Computed values

Q: What does rSCAN give for MoPtAl2 (P4/mmm) (-3% biaxial strain in the (001) plane)?
A: The density of states N(E) averaged over approximately EF ± 0.2 eV is 0.688 states/eV per atom, the average Fermi velocity is 2.974 10⁵ m/s, the elastic strain energy is 8.346 meV/atom and the mean in-plane stress (negative in compression) is -4.021 GPa.

Q: What does PET-MAD-S 1.6 (machine-learned potential) give for cubic NbRh2Al (Fm-3m) (remark: without LO-TO splitting)?
A: The highest Γ-point phonon frequency is 267 1/cm.